Computed values

O₉Pb₃Ti₂Zr in Pm (+2.4% uniaxial strain along [001]) was studied in r2SCAN, where its maximum first-shell Zr–neighbour separation r_max equals 2.304 Å and its average transverse strain equals -0.972 %.

Within HSE06, Hf2InN in P63/mmc is found to have a theoretical E_g of 0.00 eV.

FeCd2Al3Ga3 in P-62m was studied in PBEsol+SOC, where its net spin moment equals 0.05 μB per atom.

Within PBEsol, AgNb₃Ta₂ in Cmmm is found to have an electronic density of states near the Fermi level (within about 0.2 eV) of 1.014 states/eV per atom, a Hill shear modulus of 58.18 GPa, a Young's modulus (Voigt–Reuss–Hill average) of 158.0 GPa, a Voigt-Reuss-Hill Poisson ratio ν_VRH of 0.358, an isotropic aggregate V_P of 4.699 km s⁻¹ and a S-wave velocity of the polycrystalline material of 2.212 km s⁻¹.